First-principles data

With DFT (r2SCAN), we obtain for S substituting for Co at the coincidence interface of Si-terminated CoSi2(111) with bcc Ta(110) (A = 1.22 nm² per solute, coincidence lattice of 5:8 surface meshes, azimuthal rotation 24.7°, Ta strained by 0.5% and -1.5%) (remark: not checked against measurements; an idealized interface, with no sites tried inside the Ta; the conductor would break within itself first) a surface segregation energy of a substitutional solute from bulk CoSi2 onto the CoSi2 fracture surface (< 0 when bound) of -2.32 eV.
Calculations on O-vacancy defect near the interface of an amorphous Al2O3 film on amorphous SiO2 (z = 5.2 Å into a-Al2O3 (z = 0 at interface 1), bonding neighbors: 4 Al) with TASK (remark: one site in one model; a metastable level in HSE06; includes a wider rearrangement of the stack; not converged with the cell's size; the same calculation in HSE06 missed its lab check) yield a trap energy ET − EV for the +1/0 transition, with respect to the a-Al2O3 valence band of 3.50 eV.
Calculations on gaseous Ag(N2) (name: (dinitrogen)silver) with ωB97X-D3(BJ) yield an ω_harm (mode 1 of 3, numbered by increasing wavenumber) of 34 cm^-1, an ω_harm (mode 2 of 3, numbered by increasing wavenumber) of 67 cm^-1 and an ω_harm (mode 3 of 3, numbered by increasing wavenumber) of 2491 cm^-1.
With LAK, we obtain for ThCr2Si2-type ScCo2Si2 (cell and coordinates from the r²SCAN meta-GGA) a ρλ along the a axis at constant λ of 18.2 ×10⁻¹⁶ Ω m², a ρ₀λ product along c (constant mean free path approximation) of 10.5 ×10⁻¹⁶ Ω m² and a product of bulk resistivity and electron mean free path ρ0λ (constant λ, conductivity averaged over directions) of 14.6 ×10⁻¹⁶ Ω m².
Calculations on Pb on Si's site in beta-Si3N4 (space group P63/m) with hybrid DFT (HSE06) yield a Pb–N nearest-neighbour bond length for charge 0 of 2.03 angstrom, a lead displacement from the lattice site in the 0 charge state of 0.11 angstrom, a Pb–N nearest-neighbour bond length for charge -2 of 2.22 angstrom and a lead displacement from the lattice site in the -2 charge state of 1.94 angstrom.
With r²SCAN+rVV10, we obtain for a freestanding Hf0.5Zr0.5O2 membrane with (112) faces and 8 cation layers, derived from the tetragonal P42/nmc polymorph (indices based on a 3.6 × 3.6 × 5.2 Å unit cell, alternating Hf/Zr layers, 1 NH substituted for O per 37 Å² on each side) (remark: not checked against measurements; it may have no barrier to the lower form; sensitive to the arrangement of H; only metastable) an effective coordination number (ECN) in cation layer 1, counting from the face with higher E_vac of 5.6, an effective coordination number (ECN) in cation layer 2, counting from the face with higher E_vac of 6.1, an effective coordination number (ECN) in cation layer 3, counting from the face with higher E_vac of 7.2, an effective coordination number (ECN) in cation layer 4, counting from the face with higher E_vac of 6.3, an effective coordination number (ECN) in cation layer 5, counting from the face with higher E_vac of 6.6 and an effective coordination number (ECN) in cation layer 6, counting from the face with higher E_vac of 6.9.
With RPBE ΔSCF on r²SCAN+rVV10 geometries, we obtain for a surface Ni atom (bonded to 5 Si, and to Mg of the adsorbate; 0.1 Å below the adsorbate-free surface's top heavy atom) beside intact adsorbed MgCp2 on clean NiSi(010) (Pnma setting, b the shortest axis) (areal coverage of 0.89 per square nanometer) (remark: its lab check passed, but had no case like this; the thin slab distorts; the surface is metastable, as it has a lower form; partly dissociated, with a bond stretched by over 18%; at best metastable, as a reacted form is lower) a Ni 2p3/2 BE shift from the substrate signal of -0.55 eV.
With r²SCAN+rVV10, we obtain for wurtzite GaN doped with 33.3% In on the cation sites ((0001) film, +1% biaxial strain, one Ga32In16N48 SQS, single-domain) (remark: this method missed its lab check) a clamped-film piezoelectric coefficient d33,f along the film normal of 3.63 pm/V.